{"formula": "AlInN3Sc", "sg": "P3m1", "case": "neutral N vacancy defect (next to 3 In and 3 Sc), (0001) biaxial strain ε = -1.5%, 24-atom cell, relative to the pure elements", "xc": "DFT (PBEsol)", "E_form [eV]": 2.66}
{"formula": "WN", "sg": "P3m1", "case": "neutral W vacancy, 36-atom cell, N-rich", "xc": "DFT (PBEsol)", "E_form [eV]": 1.87}
{"formula": "C15 MgZn2", "case": "neutral Mg vacancy defect, Mg-rich environment, 24 atoms per supercell", "xc": "DFT (PBE)", "E_form [eV]": 0.95}
{"formula": "Co2NiSi6", "sg": "P-3m1", "case": "neutral Si vacancy defect (next to 3 Co, 1 Ni and 6 Si), vs. pure elements, 36 atoms/cell", "xc": "DFT (PBE)", "E_form [eV]": 2.13}
{"formula": "ordered Mg0.25Zn0.75O", "sg": "P3m1", "case": "neutral native Zn interstitial, vs. pure elements, 32 atoms/cell", "xc": "BLYP", "remark": "doubtful: it includes the strain energy of another functional's geometry", "E_form [eV]": 4.92}
{"formula": "C4MoZr3", "sg": "R-3m", "case": "neutral O interstitial defect, vs. pure elements, 32 atoms/cell", "xc": "DFT (PBEsol)", "E_form [eV]": 0.55}
{"formula": "enargite-type Cu3PS4", "case": "neutral native P interstitial, vs. pure elements, 32 atoms/cell", "xc": "PET-OMat-S (machine-learned potential)", "E_form [eV]": 1.93}
{"formula": "ordered In1.5Al0.5O3", "sg": "R3", "case": "neutral In-on-Al antisite, vs. pure elements, 40 atoms/cell", "xc": "MACE-MPA-0 (machine-learned potential)", "E_form [eV]": 3.77}